We ran HSE06 on r2SCAN geometries on an O atom (neighbours Ga at 1.84 Å (which has 4 O), Ga at 1.89 Å (4 O), In at 2.31 Å (4 O); 3.07 Å from the defect) at an O vacancy (charge +1; the missing O was bonded to 2 In, 1 Ga and 1 Zn; nearest metals Ga at 1.9 Å, Zn at 2.4 Å, In at 2.7 Å, In at 2.8 Å and Zn at 3.4 Å) in reduced-density amorphous InGaZnO<sub>4</sub> (ρ = 4.75 g cm⁻³) (remark: a learned potential made the glass; this form is never the stable one in HSE06) and found that its atomic s spin population ρ<sub>s</sub> in the PAW sphere is 0.008 electrons and its p-electron spin moment of the atom within its PAW sphere is 0.075 electrons.